With DFT (LDA), we obtain for InPO2 (space group R-3m) a formation energy of -1.12 eV per atom.

With DFT-PBEsol, we obtain for orthorhombic ZnGa2GeN4 (space group Pmm2, No. 25) a formation energy of -0.38 eV per atom.